First-principles data

r2SCAN predicts that hexagonal TiTa2AlC2 (space group P6_3/mmc) (constrained to the TiMo2AlC2 lattice) has a density of states within about 0.4 eV of the Fermi level of 0.242 states/eV per atom.

LDA gives Mn (space group Fm-3m) a density of states within about 0.4 eV of the Fermi level of 1.419 states/eV per atom, a shear modulus (Hill average) of 149.2 GPa, a Young's modulus (Hill average) of 389.4 GPa, an elastic constant C11 of 464.0 GPa, an elastic constant C12 of 268.3 GPa and an elastic constant C44 of 197.9 GPa. In the lab, Mn (I-43m) shows a shear modulus of 76.52 GPa (298 K). In the lab, Mn (complex cubic, I-43m) shows a Young's modulus of 191 GPa (polycrystal).

PBEsol gives Mn3Si (space group P4/mmm) a density of states within about 0.4 eV of the Fermi level of 1.251 states/eV per atom.

HSE06+D3(BJ) predicts that MoWNb2S4Se4 (space group Pmm2) has a density of states within about 0.4 eV of the Fermi level of 0.333 states/eV per atom.

rev-vdW-DF2 predicts that Cr2NiPtN (space group P4/mmm) has a density of states within about 0.4 eV of the Fermi level of 1.150 states/eV per atom, a spin polarisation near the Fermi level of 28.09 % and a largest spin moment on one atom of 1.847 μB.

PBEsol predicts that L10 PtPd has a density of states within about 0.4 eV of the Fermi level of 1.197 states/eV per atom and a highest zone-centre vibration of the computed cell of 209.6 cm⁻¹.

rVV10 gives orthorhombic MoNbS2Se2 (space group Amm2) a density of states within about 0.4 eV of the Fermi level of 0.527 states/eV per atom.

optB88-vdW gives monoclinic Zr8AgAuIn2 (space group C2/m) (under biaxial strain of +2% in the (001) plane) a density of states within about 0.4 eV of the Fermi level of 1.011 states/eV per atom.

rVV10 predicts that trigonal Pt4Se7S (space group P3m1) has a density of states within about 0.4 eV of the Fermi level of 0.283 states/eV per atom, a shear modulus (Hill average) of 31.37 GPa, a Young's modulus (Hill average) of 78.67 GPa, a highest zone-centre vibration of the computed cell of 276.6 cm⁻¹, an energy of mixing from PtS2 and PtSe2 in the P-3m1 structure of 3.981 meV/atom and a Poisson's ratio (Hill average) of 0.254.

HSE06 predicts that WC-type ZrSe (space group P-6m2) has a density of states within about 0.4 eV of the Fermi level of 0.097 states/eV per atom.

PBEsol predicts that monoclinic Co2NiSi3P6 (space group C2) (under biaxial strain of -2.4% in the (010) plane) has a density of states within about 0.4 eV of the Fermi level of 0.466 states/eV per atom, an energy relative to the unstrained cell of 7.655 meV/atom and a mean in-plane stress, positive in tension of -3.096 GPa.

PBEsol predicts that cubic Ag3SbO4 (space group P-43n) (uniaxially strained by +1% along [110]) has a density of states within about 0.4 eV of the Fermi level of 0.400 states/eV per atom, an energy relative to the unstrained cell of 0.120 meV/atom and a uniaxial stress, positive in tension of 0.259 GPa.

r2SCAN predicts that orthorhombic SrPtSn3 (space group Fmm2) has a density of states within about 0.4 eV of the Fermi level of 0.317 states/eV per atom and a highest zone-centre vibration of the computed cell of 192.1 cm⁻¹.

HSE06 predicts that tetragonal Ta2Ni4AlGe5 (space group I4/mmm) has a density of states within about 0.4 eV of the Fermi level of 0.360 states/eV per atom.

vdW-DF3-opt2 gives monoclinic Ga2AlInN2As2 (space group Pm) a density of states within about 0.4 eV of the Fermi level of 0.039 states/eV per atom and an energy of mixing from GaAlNAs and GaInNAs in the Pmn21 structure of 9.081 meV/atom.

HSE06 gives monoclinic Mn3PdPt2Ni6 (space group C2/m) (remark: doubtful: the cell isn't fully relaxed) a density of states within about 0.4 eV of the Fermi level of 0.345 states/eV per atom, a spin polarisation near the Fermi level of -31.24 %, a largest spin moment on one atom of 4.256 μB and an energy of mixing from MnPtNi2 and MnPdNi2 in the P4/mmm structure of 0.833 meV/atom.

r2SCAN predicts that trigonal Nb3Ge2Sn (space group P3m1) has a density of states within about 0.4 eV of the Fermi level of 0.809 states/eV per atom.

PBEsol gives monoclinic La3Y3Bi3Te2Se (space group Cm) a density of states within about 0.4 eV of the Fermi level of 0.475 states/eV per atom.

HSEsol predicts that orthorhombic HfTiN (space group Cmmm) has a density of states within about 0.4 eV of the Fermi level of 0.334 states/eV per atom and a highest zone-centre vibration of the computed cell of 629.3 cm⁻¹.

PBEsol gives monoclinic La3Bi6Sb2As (space group C2/m) a density of states within about 0.4 eV of the Fermi level of 0.538 states/eV per atom, a highest zone-centre vibration of the computed cell of 136.3 cm⁻¹ and an energy of mixing from LaBi2Sb and LaBi2As in the P4/mmm structure of 0.687 meV/atom.

r2SCAN+D3(BJ)-ATM predicts that monoclinic Sc2BiTe (space group C2/m) has a density of states within about 0.4 eV of the Fermi level of 0.578 states/eV per atom.

rVV10 predicts that monoclinic Pt4S2SeOTe4 (space group Cm) has a density of states within about 0.4 eV of the Fermi level of 0.304 states/eV per atom, a shear modulus (Hill average) of 29.72 GPa, a Young's modulus (Hill average) of 76.35 GPa, a highest zone-centre vibration of the computed cell of 296.4 cm⁻¹, an energy of mixing from Pt2SSeTe2 and Pt2SOTe2 in the P3m1 structure of 21.88 meV/atom and a Poisson's ratio (Hill average) of 0.284.

PBEsol gives orthorhombic TiPtNiZn (space group F222) (remark: doubtful: the average over energy may be far from the value at the Fermi level itself, and can even change the other way) a density of states within about 0.4 eV of the Fermi level of 0.678 states/eV per atom.

r2SCAN gives trigonal VTa3Nb2C6 (space group P3m1) a density of states within about 0.4 eV of the Fermi level of 0.359 states/eV per atom.

optB88-vdW gives monoclinic BaZnF5 (space group C2/c) a density of states within about 0.4 eV of the Fermi level of 1.003 states/eV per atom.

LDA predicts that 3R-niobium disulfide (space group R3m) has a density of states within about 0.4 eV of the Fermi level of 0.728 states/eV per atom.

LDA gives orthorhombic Co2ZnSi (space group Cmmm) a density of states within about 0.4 eV of the Fermi level of 0.496 states/eV per atom.

r2SCAN predicts that trigonal ZrNb2ReS8 (space group P3m1) has a density of states within about 0.4 eV of the Fermi level of 0.431 states/eV per atom, a spin polarisation near the Fermi level of -19.54 % and a largest spin moment on one atom of 0.478 μB.

HSEsol predicts that tetragonal MgHf4Zn (space group P4/mmm) has a density of states within about 0.4 eV of the Fermi level of 0.518 states/eV per atom.

AM05 predicts that TaAl2 (space group P4/mmm) has a density of states within about 0.4 eV of the Fermi level of 0.644 states/eV per atom.

HSE06+D3(BJ) predicts that monoclinic NbSO (space group Pm) has a density of states within about 0.4 eV of the Fermi level of 0.262 states/eV per atom.

r2SCAN gives tetragonal Pt4Ni (space group I4/m) a density of states within about 0.4 eV of the Fermi level of 1.177 states/eV per atom, a spin polarisation near the Fermi level of -35.34 % and a largest spin moment on one atom of 1.026 μB.